amorphous InGaZnO_x (In/Ga/Zn molar ratio 1/3/2), Zn atom (neighbours O at 1.97, 1.97, 2.01 and 2.10 Å; nearest metal Ga at 3.11 Å; 3.7 Å from the defect) at an O vacancy with one H 3.9 Å away (charge 0; as H on metal; the missing O was bonded to 2 Ga and 1 Zn; the metals nearest to the vacant site are Zn at 1.4 Å, Ga at 1.9 Å, Ga at 2.3 Å, Zn at 3.1 Å and Zn at 3.7 Å) | LAK on r2SCAN geometries (remark: not checked against measurements; a learned potential made the glass; the isotropic part lacks core polarization; this form is never the stable one in HSE06) | ⁶⁷Zn Fermi contact coupling constant 12.7 MHz | smallest-magnitude principal component of the zinc-67 hyperfine interaction 11.7 MHz | ⁶⁷Zn HFC tensor principal value of intermediate magnitude 11.8 MHz | largest-magnitude principal value of the ⁶⁷Zn hyperfine tensor 14.7 MHz
amorphous In-Zn oxide (In:Zn = 1:5), Zn atom (neighbours O at 1.97, 1.97, 1.99 and 2.04 Å; nearest metal Zn at 2.93 Å; 4.66 Å from the defect) at an O vacancy with one H 2.1 Å away (charge 0; as H on metal; the missing O was bonded to 4 Zn; the metals nearest to the vacant site are Zn at 1.9 Å, Zn at 2.0 Å, Zn at 2.1 Å, Zn at 2.4 Å and Zn at 2.7 Å) | r2SCAN (remark: not checked against measurements; a learned potential made the glass; it may ionize in a larger cell; the isotropic part lacks core polarization; this form is never the stable one in HSE06) | ⁶⁷Zn Fermi contact coupling constant 18.1 MHz | smallest-magnitude principal component of the zinc-67 hyperfine interaction 17.7 MHz | ⁶⁷Zn HFC tensor principal value of intermediate magnitude 17.8 MHz | largest-magnitude principal value of the ⁶⁷Zn hyperfine tensor 18.7 MHz
amorphous InGaZnO_x (In/Ga/Zn molar ratio 1/3/6), Zn atom (neighbours O at 1.90, 1.96 and 1.98 Å; nearest metal Zn at 2.69 Å; 1.9 Å from the defect) at an O vacancy holding one H (charge 0; as H on metal; the missing O was bonded to 1 Ga and 3 Zn; nearest metals Zn at 1.5 Å, Zn at 1.9 Å, Zn at 2.3 Å, Ga at 2.5 Å and In at 3.6 Å) | LAK on r2SCAN geometries (remark: not checked against measurements; a learned potential made the glass; it may ionize in a larger cell; the isotropic part lacks core polarization; this form is never the stable one in HSE06) | ⁶⁷Zn Fermi contact coupling constant 235 MHz | smallest-magnitude principal component of the zinc-67 hyperfine interaction 221 MHz | ⁶⁷Zn HFC tensor principal value of intermediate magnitude 225 MHz | largest-magnitude principal value of the ⁶⁷Zn hyperfine tensor 260 MHz
amorphous In-Zn oxide (In:Zn = 1:1), Zn atom (neighbours O at 1.88, 1.90 and 1.95 Å; nearest metal In at 3.02 Å; 4.5 Å from the defect) at an O vacancy holding one H (charge 0; as H on metal; the missing O was bonded to 3 In; nearest metals In at 2.0 Å, In at 2.3 Å, Zn at 2.8 Å, In at 2.8 Å and Zn at 3.2 Å) | LAK on r2SCAN geometries (remark: not checked against measurements; a learned potential made the glass; it may ionize in a larger cell; the isotropic part lacks core polarization; this form is never the stable one in HSE06) | ⁶⁷Zn Fermi contact coupling constant 27.8 MHz | smallest-magnitude principal component of the zinc-67 hyperfine interaction 20.1 MHz | ⁶⁷Zn HFC tensor principal value of intermediate magnitude 23.5 MHz | largest-magnitude principal value of the ⁶⁷Zn hyperfine tensor 39.7 MHz
amorphous Ga-Zn mixed oxide with a molar Ga-to-Zn ratio of 1:5, Zn atom (neighbours O at 1.93, 1.97 and 2.04 Å; nearest metal Zn at 2.75 Å; 2.04 Å from the defect) at an O vacancy holding one H (charge 0; as H on metal; the missing O was bonded to 4 Zn; nearest metals Zn at 2.0 Å, Zn at 2.0 Å, Zn at 2.1 Å, Zn at 2.3 Å and Zn at 3.5 Å) | HSE06 on r2SCAN geometries (remark: not checked against measurements; a learned potential made the glass; it may ionize in a larger cell; the isotropic part lacks core polarization; this form is never the stable one in HSE06) | ⁶⁷Zn Fermi contact coupling constant 312 MHz | smallest-magnitude principal component of the zinc-67 hyperfine interaction 299 MHz | ⁶⁷Zn HFC tensor principal value of intermediate magnitude 303 MHz | largest-magnitude principal value of the ⁶⁷Zn hyperfine tensor 333 MHz
amorphous In-Ga-Zn oxide (In:Ga:Zn = 2:3:1), Zn atom (neighbours O at 1.94, 1.96 and 2.02 Å; H at 1.69 Å; nearest metal Ga at 3.08 Å; 1.69 Å from the defect) at an O vacancy holding one H (charge 0; as H on metal; the missing O was bonded to 1 In, 1 Ga and 1 Zn; nearest metals Ga at 1.9 Å, Zn at 2.0 Å, In at 2.1 Å, In at 3.2 Å and In at 3.2 Å) | HSE06 on r2SCAN geometries (remark: not checked against measurements; a learned potential made the glass; it may ionize in a larger cell; the isotropic part lacks core polarization; this form is never the stable one in HSE06) | ⁶⁷Zn Fermi contact coupling constant 45.6 MHz | smallest-magnitude principal component of the zinc-67 hyperfine interaction 43.5 MHz | ⁶⁷Zn HFC tensor principal value of intermediate magnitude 44.1 MHz | largest-magnitude principal value of the ⁶⁷Zn hyperfine tensor 49.3 MHz
low-density a-InGaZnO4 model with ρ = 5.53 g·cm⁻³, Zn atom (neighbours O at 1.85, 1.90 and 1.93 Å; nearest metal Ga at 3.01 Å; 2.41 Å from the defect) at an O vacancy with one H 2.4 Å away (charge 0; as H on metal; the missing O was bonded to 2 In and 1 Zn; the metals nearest to the vacant site are In at 1.9 Å, In at 2.3 Å, Zn at 2.4 Å, In at 3.2 Å and Zn at 3.3 Å) | LAK on r2SCAN geometries (remark: not checked against measurements; a learned potential made the glass; the isotropic part lacks core polarization; this form is never the stable one in HSE06) | ⁶⁷Zn Fermi contact coupling constant -1.8 MHz | smallest-magnitude principal component of the zinc-67 hyperfine interaction 0.9 MHz | ⁶⁷Zn HFC tensor principal value of intermediate magnitude -2.6 MHz | largest-magnitude principal value of the ⁶⁷Zn hyperfine tensor -3.6 MHz
amorphous In-Ga-Zn oxide (In:Ga:Zn = 1:1:2), Zn atom (neighbours O at 1.94, 2.01, 2.04 and 2.07 Å; nearest metal Zn at 2.89 Å; 5.28 Å from the defect) at an O vacancy (charge +1; the missing O was bonded to 2 Ga and 1 Zn; nearest metals Ga at 1.9 Å, Zn at 2.3 Å, Ga at 2.4 Å, Zn at 3.1 Å and Ga at 3.5 Å) | r2SCAN (remark: not checked against measurements; a learned potential made the glass; the isotropic part lacks core polarization; this form is never the stable one in HSE06) | ⁶⁷Zn Fermi contact coupling constant 27.5 MHz | smallest-magnitude principal component of the zinc-67 hyperfine interaction 26.4 MHz | ⁶⁷Zn HFC tensor principal value of intermediate magnitude 27.0 MHz | largest-magnitude principal value of the ⁶⁷Zn hyperfine tensor 29.2 MHz